We ran MACE-MPA-0 (machine-learned potential) on orthorhombic N2 Ti1 W2 Zr1 (space group Amm2, No. 38) and found that its formation energy is -0.74 eV/atom. When hexagonal B1 P2 Ru3 Sc3 (space group P-62m, No. 189) is calculated with DFT-HSE06 (remark: doubtful: it includes the strain energy of another functional's geometry), the formation energy is -1.27 eV/atom. When monoclinic Mo1 Si2 Ta2 Zr1 (space group Cm, No. 8) is calculated with mBEEF (remark: doubtful: it includes the strain energy of another functional's geometry), the formation energy is -0.45 eV/atom. We ran LDA+SOC on cubic Ag7 Pt1 (space group Fm-3m, No. 225) (remark: doubtful: it includes the strain energy of another functional's geometry) and found that its formation energy is 0.02 eV/atom. We ran BEEF-vdW on monoclinic Nb1 O6 Sc1 Sr2 (space group C2/m, No. 12) and found that its formation energy is -3.23 eV/atom. We ran WC on monoclinic Ba6 S2 Se3 Te1 (space group C2/m, No. 12) (remark: doubtful: it includes the strain energy of another functional's geometry) and found that its formation energy is -2.01 eV/atom. When cubic Ag8 B3 C1 (space group Pm-3m, No. 221) is calculated with DFT-r2SCAN, the formation energy is 0.98 eV/atom. When rhombohedral Be1 Cd2 Hg1 S4 (space group R3m, No. 160) is calculated with DFT-HSE06 (remark: doubtful: it includes the strain energy of another functional's geometry), the formation energy is -0.63 eV/atom. We ran DFT-r2SCAN on Ba2CaAl (space group P4/mmm) and found that its formation energy is -0.06 eV/atom. We ran DFT-HSE06 on hexagonal Al3 In2 Rh1 Y3 (space group P-62m, No. 189) (remark: doubtful: it includes the strain energy of another functional's geometry) and found that its formation energy is -0.79 eV/atom. We ran DFT-PBEsol on hexagonal Hf1 Ni1 P1 (space group P-6m2, No. 187) and found that its formation energy is -1.17 eV/atom. We ran r2SCAN+rVV10 on monoclinic As1 Ca2 Mn2 P3 Rh2 (space group C2, No. 5) and found that its formation energy is -0.85 eV/atom. We ran r2SCAN+rVV10 on monoclinic Ag2 Ga2 S3 Se1 (space group C2, No. 5) (remark: doubtful: it includes the strain energy of another functional's geometry) and found that its formation energy is -0.62 eV/atom. When orthorhombic Al1 In1 Mg1 S4 (space group P222, No. 16) is calculated with r2SCAN+D3(BJ), the formation energy is -1.26 eV/atom. When tetragonal Al7 Ba2 Si1 (space group P-4m2, No. 115) is calculated with DFT-r2SCAN, the formation energy is -0.26 eV/atom. When orthorhombic In2 S2 Se1 (space group Immm, No. 71) is calculated with DFT-r2SCAN, the formation energy is -0.66 eV/atom. When tetragonal N1 Sc1 Y2 Zn1 (space group P4/mmm, No. 123) is calculated with optB88-vdW (remark: doubtful: it includes the strain energy of another functional's geometry), the formation energy is -1.01 eV/atom. When orthorhombic Ga1 Ir1 S1 (space group Pmn2_1, No. 31) is calculated with DFT-HSE06, the formation energy is -0.57 eV/atom. We ran mBEEF on orthorhombic Hf1 N2 Ti1 (space group Pmma, No. 51) (remark: doubtful: it includes the strain energy of another functional's geometry) and found that its formation energy is -1.73 eV/atom. We ran vdW-DF on tetragonal Ge1 La1 Mn2 Si1 (space group I4mm, No. 107) and found that its formation energy is -0.44 eV/atom. We ran TM on LaRuAs2 (space group R-3m) and found that its formation energy is -0.90 eV/atom. When tetragonal Ag4 Sc3 Y1 (space group P4/mmm, No. 123) is calculated with AM05 (remark: doubtful: it includes the strain energy of another functional's geometry), the formation energy is -0.29 eV/atom. When Rb3KPo2 (space group P-4m2) is calculated with PBEsol+SOC (remark: doubtful: it includes the strain energy of another functional's geometry), the formation energy is -0.79 eV/atom. When trigonal Co1 O2 Sr1 (space group P3_121, No. 152) is calculated with DFT-PBEsol, the formation energy is -1.73 eV/atom. We ran PBEsol+D3 on Cu2SiS3 (space group Cmc21) and found that its formation energy is -0.57 eV/atom. We ran MACE-MPA-0+D3(BJ) (machine-learned potential) on orthorhombic Nb1 O6 Rb2 Ta1 (space group Amm2, No. 38) and found that its formation energy is -2.69 eV/atom. When tetragonal Ni1 Si1 Sr1 (space group P4/nmm, No. 129) is calculated with MS-B86bl, the formation energy is -0.44 eV/atom. When monoclinic Ag1 Cu3 Sn2 Y4 (space group Cm, No. 8) is calculated with DFT-PBEsol, the formation energy is -0.50 eV/atom. When Bi3AsS3Te3 (space group Pm) is calculated with HSE06+D3(BJ), the formation energy is -0.26 eV/atom. When orthorhombic Mo1 N1 Zr2 (space group Immm, No. 71) is calculated with optB88-vdW (remark: doubtful: it includes the strain energy of another functional's geometry), the formation energy is -0.74 eV/atom. We ran DFT-HSE06 on La3SbBiAs (space group C2/c) and found that its formation energy is -1.52 eV/atom. When tetragonal Mg1 Y4 Zn1 (space group P4/mmm, No. 123) is calculated with rSCAN (remark: doubtful: it includes the strain energy of another functional's geometry), the formation energy is -0.15 eV/atom.